HfCp2Cl2 adsorbed on bare Ru(0001), coverage 0.99 per nm², intact
functional: r2SCAN+rVV10
remark: partly dissociated, with a bond stretched by over 18%
Q_Bader(adsorbate), net: -0.42 e
change in surface work function due to the adsorbate: -1.28 eV

IrF6 adsorbed on Ir(111) precovered with 4.8 C2H5 per nm², 1.03 nm² cell
functional: rev-vdW-DF2
adsorbate net charge from Bader charge analysis: -1.48 e
ΔΦ (after minus before adsorption): 1.60 eV
ω_max of the adsorbate (harmonic): 603 1/cm